compound, symmetry, system, method, remark, result
SiCl4/θ-TaN(0001) with a full monolayer of NH on the next-layer N positions, -, "molecular adsorption, coverage 1.12 nm⁻²", RPA@PBEsol//r2SCAN+rVV10, not checked against measurements; an idealized termination, adsorption energy (negative if bound) -0.33 eV
Br atom loss from gaseous HfBr4 to form HfBr3, -, -, B2GP-PLYP-D3(BJ)//ωB97X-D3(BJ), not checked against measurements, bond dissociation energy at 0 K 4.63 eV
F solute atom at a CSL interface of Rh(111) and Ti(0001), -, "solute coverage 1 atom per 1.00 nm², 16:13 coincidence cell, 13.9° rotation, Ti strained 1.6% and 1.6%", RPBE, "the same calculation in r2SCAN missed its lab check; an idealized interface, with no sites tried inside the Ti; a lower structure may exist; the conductor would break within itself first", Rice-Wang change in the work of separation per solute atom (negative if embrittling) (solute on the Ti fracture surface) -2.36 eV
"the second transition state in the aqueous cleavage of the Ga-O bond of Ga(OH)2(H2O)-OSn(OH)3 (a cluster model of an oxide of In, Ga, Zn or Sn, such as IGZO or ITO) by HCl", -, "3 further explicit waters, etchant at 1 mol/L, its parts already together, a path on which the metal first binds the new group; at this point: Ga-O breaks", ωB97M-V/SMD//B3LYP-D4, the vibrations don't confirm a saddle, Ga-O Wiberg bond order (bond to the leaving group) 0.08; intrinsic atomic orbital charge on the central Ga 1.20 e; intrinsic atomic orbital charge on the leaving O -0.86 e
H⁺ release from aqueous [Co(C2H7O7P2)(H2O)4]⁺ to form dissolved [Co(C2H6O7P2)(H2O)4], -, "ligand, in any protonation state: 1-hydroxyethane-1,1-diphosphonate", PBE0-D3(BJ)/SMD//B3LYP-D4 with 12 explicit outer waters, the same calculation in ωB97M-V/SMD missed its lab check; the method's mean absolute error on like measurements is 2.2 log units, pKa at 25 °C -1.2
"SiF4 adsorption on OH- and H-covered Si(100)-2×1, one OH and one H per dimer, all OH on the same side of the row", -, "molecular adsorption, coverage 0.85 nm⁻²", rev-vdW-DF2//r2SCAN+rVV10, not checked against measurements, adsorption energy (negative if bound) -0.32 eV
the Ni adatom on Ni-terminated δ-Ni2Si(100), -, "ideal cut, lowest-energy termination", RPBE + transition-state theory with r2SCAN vibrations, the same calculation in r2SCAN missed its lab check on pure metals' adatoms; a lower path may exist, "log10 of the defect's own diffusion coefficient in cm²/s at 300 °C (across [010]) -13.3; log10 of the surface mass-transport diffusivity δD in cm³/s at 100 °C (across [010], stoichiometric crystal) -32.0; log10 of the surface mass-transport diffusivity δD in cm³/s at 300 °C (across [010], stoichiometric crystal) -24.0; log10 of the surface mass-transport diffusivity δD in cm³/s at 400 °C (across [010], stoichiometric crystal) -21.8"
pair of neutral Ar and K atoms in vacuum, -, "lowest state found, E(AB) − E(A) − E(B)", scalar-relativistic r2SCAN, not checked against measurements, interaction energy (2.8 Å apart) 0.236 eV; interaction energy (3 Å apart) 0.130 eV; interaction energy (3.25 Å apart) 0.071 eV; interaction energy (3.5 Å apart) 0.043 eV
gas-phase oxidative addition of HCl to IrCl(CO)2 to form IrHCl2(CO)2, -, -, PW6B95-D3(BJ)//ωB97X-D3(BJ), the same calculation in ωB97M-V missed its lab check on activation energies, "activation enthalpy at 298 K (from separated reactants, singlet path) -25.5 kJ/mol"
moly disilicide, I4/mmm, "freestanding 1.81 nm (110) film, 8-atomic-layer slab, ordered N adsorption on the top side at a coverage of 5.6 × 10¹⁴ atoms/cm²", RPBE on rescaled r2SCAN geometries, -, density of states at the Fermi level (per atom of the conductor) 0.291 states/(eV atom)
interstitial O2 molecule in amorphous In-Ga-Zn oxide (In:Ga:Zn = 1:1:2), -, "void-adjacent site where it sits as triplet O2 in charge state 0, one O not bonded to any metal, the other bonded to Zn at 2.46 Å", HSE06 (relaxed in HSE06), "a learned potential made the glass; not checked against measurements, and a related check on crystals missed; one site in one model", transition level below conduction band (0/-2) 0.38 eV; transition level below conduction band (0/-1) 0.41 eV; transition level below conduction band (-1/-2) 0.35 eV
gaseous Fe(PF3)⁻, -, "quartet, anion of: (trifluorophosphine)iron", ωB97X-D3(BJ), -, Hirshfeld charge on the Fe atom -0.62 e; Hirshfeld charge on the trifluorophosphine ligand -0.38 e; Hirshfeld spin population on the Fe atom 3.36; Hirshfeld spin population on the trifluorophosphine ligand -0.36